1. Y2MoFe3 in R-3m: DFT (r2SCAN) largest atomic moment 2.59 μB, magnetisation 0.00 T, size of the spin polarisation at Fermi level 0.00 %, lead of parallel spins over the best other order -138 meV per magnetic atom
2. KFeO₂ in Pna2₁: derived from the RPA on the spins' coupling (on r2SCAN+U's orbitals) lead of the best antiparallel order over parallel spins by the RPA 318 meV per magnetic atom
3. BaWF₈ in P2₁/c: DFT (r2SCAN) density 5.25 g/cm³, energy above competing phases -20 meV/atom, cohesive energy 5.00 eV/atom
4. CsBC2O6 in I-42d, (101) surface: DFT (r2SCAN) surface energy 0.41 J/m²
5. TiWMn₂ in Fm-3m: DFT (r2SCAN) volume 13.0 Å³ per atom
6. FeCoSi in Pnma: PBEsol+DMFT at 600 K with a fixed double counting, paramagnetic paramagnet's gap by DMFT 0.0 eV, mass enhancement by DMFT 2.10, electronic heat capacity coefficient γ by DMFT, per formula unit 26.5 mJ/(mol K²), largest instantaneous local moment along one axis by DMFT 1.95 μB, paramagnet's largest lasting local moment along one axis by DMFT 1.02 μB
7. Mn₄Ga₅Al₄Si₂ in P-1: DFT (r2SCAN) formation energy -0.12 eV per atom
8. In₃B₄ in C2/m: DFT (r2SCAN) formation energy 0.10 eV per atom
9. Be4As2S in I-4m2: r2SCAN+rVV10 density 3.56 g/cm³, energy above competing phases 36 meV/atom, cohesive energy 3.99 eV/atom
10. CaPtH₆ in P6₃mc: DFT (r2SCAN) mean energy to give off all its H2 0.61 eV per molecule, mass that it can give off as H2 2.51 %
11. rhombohedral BiAlO₃: DFT (r2SCAN) net magnetic moment 0.00 μB per atom
12. HfMoO₄ in P-4m2: r2SCAN+U volume 10.5 Å³ per atom